| Crystal | Symmetry | Theory | Remark | Result |
|---|---|---|---|---|
| cubic Hf₂Fe | Fd3̄m, no. 227 | DFT (r2SCAN) | - | size of the spin moment per iron atom with spin-orbit interaction included 2.14 μ_B |
| tetragonal Ba₈Bi₄Zr₃O₂₄ | I4/mmm, no. 139 | DFT (r2SCAN) | - | average Bader volume per Ba atom 23.1 Å^3; average Bader volume per Bi atom 12.1 Å^3; average Bader volume per Zr atom 9.9 Å^3; average Bader volume per O atom 14.3 Å^3 |
| monoclinic Ca₂Pd₂Ag₃ | C2/m, no. 12 | DFT (r2SCAN) | metallic, and in good metals electrons carry most of the heat | B/G 3.09; longitudinal wave speed c_L 3.80 km s⁻¹; shear-wave speed c_s 1.81 km s⁻¹; average sound speed v_avg 2.03 km s⁻¹; Debye temperature (Θ_D) 220 K; minimal lattice thermal conductivity (k_min) 0.55 W/m·K |
| monoclinic Na₃Li₂SbO₅ | C2/m, no. 12 | DFT (r2SCAN) | - | zz component of the Li electric-field-gradient tensor in its principal axis system 0.121 ×10²¹ V/m²; asymmetry parameter η of the Li EFG tensor 0.09; unsigned quadrupole coupling constant (QCC) of Li 0.117 MHz; highest pure quadrupole resonance frequency of lithium 0.059 MHz; zz component of the Sb electric-field-gradient tensor in its principal axis system 23.1 ×10²¹ V/m²; asymmetry parameter η of the Sb EFG tensor 0.07 |
| orthorhombic Fe₃NiP₂ | Pmc2₁, no. 26 | DFT (r2SCAN) | - | resistivity × MFP, worst axis 35.3 ×10⁻¹⁶ Ω m²; transport spin polarization -8 % |
| tetragonal Mo₄Rh₅Zn | P4/mmm, no. 123 | DFT (r2SCAN) | - | spectral width of the hyperbolic regime 0.00 eV; average imaginary part of the interband relative permittivity (800–2500 nm) 42 |
| orthorhombic ScTiPt₂ | Pmma, no. 51 | DFT (r2SCAN) | - | density of states at the Fermi level 0.58 per eV per atom |
| orthorhombic ZrGaAl₆ | Cmmm, no. 65 | DFT (r2SCAN) | - | average Bader volume per Zr atom 16.4 Å^3; average Bader volume per Ga atom 20.4 Å^3; average Bader volume per Al atom 16.5 Å^3 |